Formula  System  Theory  Remark  Al 2p3/2 CLS relative to the substrate component [eV]  Initial-state contribution to the Al 2p3/2 core-level shift relative to the substrate peak [eV]  Al 2p3/2 XPS shift due to final-state effects, measured from the substrate's own peak [eV]
bare, unpassivated amorphous Al2O3  surface Al atom (bonded to 5 O, and to F of the adsorbate; 0.9 Å below the adsorbate-free surface's top heavy atom) beside reacted WF6 (split into F5W (on Al and O) and F (on Al)), adsorbate coverage of 0.90 per nm²  r2SCAN ΔSCF on r2SCAN+rVV10 geometries  its lab check passed, but had no case like this; one small patch, and a learned potential made the glass; other products may be lower  0.84  0.72  0.12